crystal & space group & system & theory & remark & result \\
\hline
cubic NiAl & Pm-3m & freestanding NW (wire axis ∥ [100], D = 0.56 nm), Al3Ni3 per period, 6 atoms in total & r2SCAN & this method missed its lab check on elements' work functions; magnetic here, unlike the bulk, perhaps spuriously & WF 4.36 eV \\
bare Mo(110) & - & full inhibitor layer of (dimethylamino)trimethylsilane (bound by SiMe3(NMe2) → SiC5H14N* + ½ H2), 1.54 nm² cell, 2.0 molecules per nm² & r²SCAN+rVV10 & - & work function (WF) 2.84 eV \\
AlCl on Rh(111) & - & surface cell area 1.01 nm² & rev-vdW-DF2 & lies above a mixture of thinner and denser layers in rev-vdW-DF2 & electron work function at a surface coverage of 7.0 nm⁻² 5.02 eV; average Bader charge per adsorbate at a coverage of 7.0 nm⁻² 1.14 e \\
orthorhombic NiSi & Pnma & isolated 0.83 nm thick (010) slab, 5 monolayers & RPBE on rescaled r²SCAN geometries & this method missed its lab check on elements' work functions & WF 4.68 eV \\
atomic C adlayer on the Si/Ti-terminated C54-TiSi2(131) surface (a < b < c) & - & surface cell area 1.11 nm² & rev-vdW-DF2 & the surface itself rearranges & electron work function at a surface coverage of 12.7 nm⁻² 5.25 eV; average Bader charge per adsorbate at a coverage of 12.7 nm⁻² -2.20 e \\
tetragonal MoSi2 & I4/mmm & isolated 0.45 nm thick (110) slab, 2 monolayers & PBEsol on rescaled r²SCAN geometries & this method missed its lab check on elements' work functions & WF 4.21 eV \\
H-covered TiN(100) at a coverage of 16.8 H atoms/nm², starting from the clean surface & - & 0.71 nm² surface cell & r²SCAN+rVV10 & a rebuilt layer, which a real surface needn't reach & surface work function 3.46 eV; change in surface work function compared with the surface before modification 0.65 eV \\
W(110) slab, initially bare, with F surface coverage of 1.2 atoms per square nanometre & - & 0.85 nm² surface cell & r²SCAN+rVV10 & this method missed its lab check on level shifts & surface work function 4.99 eV; change in surface work function compared with the surface before modification 0.05 eV \\
an adlayer of chd on Ru(10-11) & - & 0.93 nm² cell, chd: 1,3-cyclohexadiene & rev-vdW-DF2 & a forced packing, past saturation & electron work function at a surface coverage of 4.3 nm⁻² 3.48 eV; average Bader charge per adsorbate at a coverage of 4.3 nm⁻² -0.48 e \\
iridium (211) substrate carrying an adsorbed layer of atomic aluminum & - & surface cell area 1.09 nm² & rev-vdW-DF2 & - & electron work function at a surface coverage of 0.9 nm⁻² 5.33 eV; average Bader charge per adsorbate at a coverage of 0.9 nm⁻² 1.54 e; electron work function at a surface coverage of 3.7 nm⁻² 4.90 eV; average Bader charge per adsorbate at a coverage of 3.7 nm⁻² 1.53 e; electron work function at a surface coverage of 5.5 nm⁻² 4.83 eV; average Bader charge per adsorbate at a coverage of 5.5 nm⁻² 1.50 e \\
an adlayer of atomic F on Ru/Si-terminated CsCl-type RuSi(110) & - & 0.97 nm² cell & rev-vdW-DF2 & the surface itself rearranges; at best metastable in rev-vdW-DF2 & electron work function at a surface coverage of 10.3 nm⁻² 6.66 eV; average Bader charge per adsorbate at a coverage of 10.3 nm⁻² -0.84 e \\
O adlayer on the Si-terminated TaSi2(10-12) surface & - & surface cell area 1.53 nm² & rev-vdW-DF2 & - & electron work function at a surface coverage of 0.7 nm⁻² 4.91 eV; average Bader charge per adsorbate at a coverage of 0.7 nm⁻² -1.42 e; electron work function at a surface coverage of 2.0 nm⁻² 4.80 eV; average Bader charge per adsorbate at a coverage of 2.0 nm⁻² -1.43 e \\